[r²SCAN+rVV10] clean Mo(110) surface, etch step HF(g) → F (on 3 Mo) + H (on 3 Mo) (HF breaking its H-F bond), 1.12 nm² cell: r(F-H) at the TS, bond broken = 1.16 Å, ω_imag at the TS, lower bound on its absolute value = 1004 1/cm
[transition-state theory on r²SCAN+rVV10] model of the native oxide film on cobalt, wurtzite CoO(0001) with bridging OH at a surface density of 5.7 nm⁻², reaction [C6H6N]* + Ru(EtCp)2 → EtCp* + [C6H6N]Ru(EtCp) (Ru(EtCp)2 = bis(ethylcyclopentadienyl)ruthenium) at a full inhibitor layer of aniline (bound by aniline + OH* → C6H6N* + H2O; 3.6 per nm²), less one molecule per cell,, 1.40 nm² cell, gas at 10 Pa (remark: not checked against measurements; from a constrained structure, not a true saddle; with estimated vibrations): log₁₀ of the net reaction rate per surface site (s⁻¹) at 150 °C, side reactions ignored = -34.1, log₁₀ of the net reaction rate per surface site (s⁻¹) at 250 °C, side reactions ignored = -27.0, log₁₀ of the net reaction rate per surface site (s⁻¹) at 350 °C, side reactions ignored = -22.2
[ωB97M-V/SMD//B3LYP-D4] Si–H cleavage of SiHF2-H by F⁻ (in water), 3 further explicit waters, etchant at 1 mol/L, associative path (remark: this method missed its lab check): gas-phase electronic component of the free-energy barrier at 25 °C = 169.5 kJ mol⁻¹, continuum solvation correction ΔΔG_solv to the free-energy barrier at 25 °C = -78.9 kJ mol⁻¹, contribution of the zero-point energy change to the free energy of activation at 25 °C = -6.3 kJ mol⁻¹, thermal enthalpy contribution to ΔG‡ at 25 °C = -8.4 kJ mol⁻¹, -TΔS term in the Gibbs free energy barrier at 25 °C = 18.8 kJ mol⁻¹
[ωB97X-D3(BJ)] transition state of the gas-phase ligand exchange Pt(acac)2 + SiH2Cl2 → Pt(acac)Cl + SiH2ClOC(CH3)(CHC(CH3)(O)), singlet path, step 1 of 2; acac: acetylacetonate: modulus of the imaginary frequency ω‡ = 152 1/cm, total Hirshfeld charge of the reactant 1 fragment = 0.18 e
[transition-state theory with Eckart tunneling on r²SCAN-D4//ωB97X-D3(BJ)] the gas-phase reaction Si(OCH3)3(CH2CH2CH3) + Si(OH)3(Si(OH)3) → Si(OCH3)2(Si(OH)3)(CH2CH2CH3) + Si(OH)3(OCH3), second reactant: a molecular model of an oxygen vacancy, which is an Si-Si bond; surface modeled: silica (remark: not checked against measurements): log₁₀[k∞(100 °C)/(cm³ molec⁻¹ s⁻¹)] = -35.8, log₁₀[k∞(200 °C)/(cm³ molec⁻¹ s⁻¹)] = -32.2, log₁₀[k∞(300 °C)/(cm³ molec⁻¹ s⁻¹)] = -29.8, log₁₀[k∞(400 °C)/(cm³ molec⁻¹ s⁻¹)] = -28.1
[transition-state theory on optB88-vdW//r²SCAN+rVV10] bare Ru(0001), tetrakis(ethylmethylamido)hafnium adsorbed on a full inhibitor layer of bis(dimethylamino)dimethylsilane (bound by SiMe2(NMe2)2 → SiC6H17N2* + ½ H2; 1.9 per nm²), 1.57 nm² cell (remark: not checked against measurements; with estimated vibrations): log10 of the first-order rate constant for molecular desorption in s⁻¹ at 150 °C = 9.2, log10 of the first-order rate constant for molecular desorption in s⁻¹ at 250 °C = 11.4, log10 of the first-order rate constant for molecular desorption in s⁻¹ at 350 °C = 12.8
[TASK] Sb-for-Si substitution at an undercoordinated Si site (three Si–N back bonds, one dangling bond) near the interface in SiO2-capped Si3N4, 2.0 Å into the amorphous Si3N4 from interface 1 (remark: one site in one model; shallow levels aren't counted; the defect moves or rebonds away from this site): stable charge state at the VBM of amorphous Si3N4 = 0.00 e, thermodynamically stable charge state for EF at the a-Si3N4 CBM = -2 e
[DFT (LDA)] polar orthorhombic ZrO2 (space group 29) with cation-site Ga at 6.25% and compensating O vacancies on 1.56% of the O sublattice, (001) film at -3% biaxial strain, one quasi-random Zr30Ga2O63 cell, single domain, axis 1 the long one and 3 along the polarization as counted from fluorite (remark: not checked against measurements): e31 = 0.73 C m⁻², e32 = -2.13 C m⁻², e15 = 0.21 C m⁻², e24 = 1.24 C m⁻²
[ωB97X-D3(BJ)] gaseous ZnS⁻, doublet, anion of: zinc monosulfide: Zn–S interatomic distance = 2.125 Å
[CCSD(T)//ωB97X-D3(BJ)] dipolar dissociation (DD) channel e⁻ + V(NH2)3 → [NH2]⁻ + [V(NH2)2]⁺ + e⁻ (gas phase) (remark: not checked against measurements): thermochemical threshold Eth(0 K) = 9.74 eV
[r²SCAN with semicore states] amorphous indium gallium zinc oxide with an atomic ratio of In:Ga:Zn = 1:1:4, Zn atom (bonded to 4 O at 1.91 to 2.07 Å), defect-free, quenched sample 3 (remark: such values missed their lab check; a learned potential made the glass): C_Q (e²qQ/h) of ⁶⁷Zn = -18.8 MHz
[DFT-HSE06] low quartz (SiO2), substitutional palladium on the silicon site (Pd_Si) (remark: less sure for a partly filled d or f shell; a charge may not be stable; the host's gap may be too narrow): (3-/4-) thermodynamic transition level above the valence band edge = 7.56 eV, (3-/4-) thermodynamic transition level below the conduction band edge = 0.26 eV
[ωB97X-D3(BJ)] intermediate of the gas-phase reaction SiCl(CH3)3 + Si(NH2)4 → Si(CH3)3(NHSi(NH2)3) + HCl, singlet, whose only reacting bonds are the old H-N and the new Si-N; second reactant: a molecular model of an amino group; surface modeled: silicon nitride: distance between the Si and Cl atoms whose bond is broken in the reaction = 3.96 Å, Si-Cl Mayer bond order (bond broken by the reaction) = 0.00, distance between the H and N atoms whose bond is broken in the reaction = 1.10 Å, H-N Mayer bond order (bond broken by the reaction) = 0.69, r(Si–N) for the bond made in the reaction = 1.82 Å, MBO(Si–N) for the bond formed during the reaction = 0.87
[HSE06 on r²SCAN geometries] amorphous InGaZnO4 (a-InGaZnO4), In atom (bonded to 6 O at 2.05 to 2.37 Å), defect-free, quenched sample 7 (remark: such values missed their lab check, which had only other elements; a learned potential made the glass): C_Q(¹¹⁵In) = -222 MHz
[RPBE] rock-salt TiC (space group Fm-3m), substitutional tantalum on the titanium site (Ta_Ti) (remark: not checked against measurements): V_rel = 2.2 Å^3, formation energy sensitivity to equibiaxial tensile strain in the (001) plane, ∂E_form/∂ε = -50 meV/%, ∂E_form/∂ε for [100] uniaxial loading with free lateral relaxation, tensile strain positive = -20 meV/%
[ωB97M-V//ωB97X-D3(BJ)] fragmentation of gaseous MoO(OH)⁺ to Mo(OH)⁺ and a neutral O atom (remark: not checked against measurements; unsure, as CCSD(T) disagrees): dissociation energy at 0 K = 6.04 eV